Computed values

| formula | symmetry | system | theory | result | measured |
|---|---|---|---|---|---|
| ScZr2N3 | Immm | - | GGA-PBEsol | density ρ 6.45 g/cm^3; energy above the convex hull of competing phases -1 meV atom⁻¹; total density of states (TDOS) at EF 0.27 per eV per atom | - |
| Ca2Pd6Be | #225 | - | r²SCAN | density ρ 8.18 g/cm^3; energy above the convex hull of competing phases -12 meV atom⁻¹; E_coh 4.27 eV atom⁻¹; total density of states (TDOS) at EF 0.26 per eV per atom | - |
| NaCaBN2 | #62 | - | r²SCAN | density ρ 2.33 g/cm^3; energy above the convex hull of competing phases -4 meV atom⁻¹; E_coh 4.88 eV atom⁻¹ | - |
| CsCuPdSe5 | #11 | - | r2SCAN+rVV10 | density ρ 5.50 g/cm^3; energy above the convex hull of competing phases -4 meV atom⁻¹; E_coh 3.37 eV atom⁻¹ | - |
| Mn5Co6Ge | P-3m1 | - | r²SCAN | density ρ 8.45 g/cm^3; energy above the convex hull of competing phases 46 meV atom⁻¹; E_coh 4.20 eV atom⁻¹; total density of states (TDOS) at EF 0.56 per eV per atom | - |
| NaBi3O4Br2 | #63 | - | r²SCAN | density ρ 7.36 g/cm^3; energy above the convex hull of competing phases -32 meV atom⁻¹; E_coh 3.61 eV atom⁻¹ | - |
| NaPaO3 | Pm-3m | - | r²SCAN | density ρ 6.18 g/cm^3; energy above the convex hull of competing phases 95 meV atom⁻¹; E_coh 6.42 eV atom⁻¹ | - |
| Zr20Ru4Sb8F | #8 | no spin | r²SCAN | density ρ 7.62 g/cm^3; E_coh 5.63 eV atom⁻¹; total density of states (TDOS) at EF 0.692 per eV per atom | - |
| Ba3Bi4O12 | #229 | - | r²SCAN | density ρ 7.61 g/cm^3; energy above the convex hull of competing phases 22 meV atom⁻¹; E_coh 4.31 eV atom⁻¹; total density of states (TDOS) at EF 0.08 per eV per atom | - |
| Ti2Sn3 | #64 | - | r²SCAN | density ρ 7.15 g/cm^3; energy above the convex hull of competing phases -12 meV atom⁻¹; E_coh 4.10 eV atom⁻¹; total density of states (TDOS) at EF 0.40 per eV per atom | - |
| CaLa2O2 | I4/mmm | - | r²SCAN | density ρ 3.82 g/cm^3; energy above the convex hull of competing phases 87 meV atom⁻¹; E_coh 5.55 eV atom⁻¹; total density of states (TDOS) at EF 0.53 per eV per atom | - |
| Pd3InGa2 | #191 | - | r²SCAN | density ρ 8.78 g/cm^3; energy above the convex hull of competing phases 64 meV atom⁻¹; E_coh 3.95 eV atom⁻¹; total density of states (TDOS) at EF 0.47 per eV per atom | - |
| InGaTeSe | #187 | - | r2SCAN+rVV10 | density ρ 5.43 g/cm^3; energy above the convex hull of competing phases 25 meV atom⁻¹; E_coh 3.25 eV atom⁻¹ | - |
| FeCo5Al4 | P4/mmm | - | r²SCAN | density ρ 6.69 g/cm^3; energy above the convex hull of competing phases 16 meV atom⁻¹; E_coh 4.73 eV atom⁻¹; total density of states (TDOS) at EF 0.22 per eV per atom | - |
| perovskite NaSbO3 | Pnma | - | r2SCAN+rVV10 | density ρ 5.71 g/cm^3; energy above the convex hull of competing phases 35 meV atom⁻¹; E_coh 4.27 eV atom⁻¹ | NaSbO3 (R-3): density = 4.8 g/cm³ (powder, commercial grade, about 95% pure) |
| Tm7Ta8VC16 | P-1 | no spin | r²SCAN | density ρ 12.02 g/cm^3; total density of states (TDOS) at EF 0.199 per eV per atom | - |
| La12MgNi6 | #204 | - | r²SCAN | density ρ 6.29 g/cm^3; energy above the convex hull of competing phases -13 meV atom⁻¹; E_coh 4.27 eV atom⁻¹; total density of states (TDOS) at EF 0.97 per eV per atom | - |
| Pd15P2 | #148 | - | r²SCAN | density ρ 10.82 g/cm^3; energy above the convex hull of competing phases 2 meV atom⁻¹; E_coh 4.28 eV atom⁻¹; total density of states (TDOS) at EF 0.35 per eV per atom | - |
| NaErP2S6 | #2 | - | r²SCAN | density ρ 3.30 g/cm^3; energy above the convex hull of competing phases -30 meV atom⁻¹ | - |
| anti-Ruddlesden-Popper Ba4Bi2O | - | - | r²SCAN | density ρ 6.21 g/cm^3; energy above the convex hull of competing phases 6 meV atom⁻¹; E_coh 3.92 eV atom⁻¹ | - |
| ZrTaS4 | #10 | - | r2SCAN+rVV10 | density ρ 5.29 g/cm^3; energy above the convex hull of competing phases 42 meV atom⁻¹; E_coh 5.87 eV atom⁻¹; total density of states (TDOS) at EF 0.36 per eV per atom | - |
| Ca2Os3B5 | #5 | - | r²SCAN | density ρ 8.38 g/cm^3; energy above the convex hull of competing phases -101 meV atom⁻¹; E_coh 6.39 eV atom⁻¹; total density of states (TDOS) at EF 0.32 per eV per atom | - |
| TaCo3Ga2 | #164 | - | r²SCAN | density ρ 11.00 g/cm^3; energy above the convex hull of competing phases 34 meV atom⁻¹; E_coh 4.91 eV atom⁻¹; total density of states (TDOS) at EF 0.22 per eV per atom | - |
| Ti3Co2Ga3 | #115 | - | r²SCAN | density ρ 6.94 g/cm^3; energy above the convex hull of competing phases 91 meV atom⁻¹; E_coh 4.43 eV atom⁻¹; total density of states (TDOS) at EF 0.21 per eV per atom | - |
| Tb2Ni2Al | #71 | - | r²SCAN | density ρ 8.25 g/cm^3; energy above the convex hull of competing phases -8 meV atom⁻¹; total density of states (TDOS) at EF 0.57 per eV per atom | - |
| ordered Mg0.5Cd0.5Se | #115 | - | r²SCAN | density ρ 4.44 g/cm^3; energy above the convex hull of competing phases 5 meV atom⁻¹; E_coh 3.07 eV atom⁻¹ | - |
| t-lanthanum orthovanadate | - | - | r²SCAN | density ρ 4.62 g/cm^3; E_coh 6.61 eV atom⁻¹ | - |
| Nb5Si2As | I4/mcm | - | r2SCAN+rVV10 | density ρ 7.67 g/cm^3; energy above the convex hull of competing phases 1 meV atom⁻¹; E_coh 6.55 eV atom⁻¹; total density of states (TDOS) at EF 0.50 per eV per atom | - |
| TaMo8 | #139 | - | r²SCAN | density ρ 11.03 g/cm^3; energy above the convex hull of competing phases 3 meV atom⁻¹; E_coh 5.93 eV atom⁻¹; total density of states (TDOS) at EF 0.44 per eV per atom | - |
| PdGa2 | #225 | - | r²SCAN | density ρ 7.87 g/cm^3; energy above the convex hull of competing phases 20 meV atom⁻¹; E_coh 3.70 eV atom⁻¹; total density of states (TDOS) at EF 0.35 per eV per atom | - |
| TlBi | P21/m | - | r2SCAN+rVV10 | density ρ 11.08 g/cm^3; energy above the convex hull of competing phases 24 meV atom⁻¹; E_coh 2.45 eV atom⁻¹; total density of states (TDOS) at EF 0.50 per eV per atom | - |
| Lu2Cu3Ga | #8 | no spin | r²SCAN | density ρ 9.85 g/cm^3; E_coh 4.26 eV atom⁻¹; total density of states (TDOS) at EF 0.506 per eV per atom | - |